Al2In2PAsSb2 (Cm, No. 8), -0.5% uniaxial strain along [100] / GGA-PBEsol / computed band gap: 0.0 eV
ordered InAs0.2Sb0.8 (I-4m2, No. 119) / r²SCAN0 / computed band gap: 0.7 eV
TiRhGe (P-62m, No. 189) / HSE06 / computed band gap: 0.0 eV
HfPt2Si2 (I4/mmm, No. 139), on the lattice of HfNi2Si2 / HSE06 / computed band gap: 0.0 eV
Sn4SiGe3Se12 (P1, No. 1) / GW (G0W0@r²SCAN) / computed band gap: 1.8 eV
Ti6GaSn2 (P-62m, No. 189) / AM05 / computed band gap: 0.0 eV
HfTaB4 (Immm, No. 71) / rev-vdW-DF2 / computed band gap: 0.0 eV
AgZn2AlS4 (I-42m) / DSH / computed band gap: 3.7 eV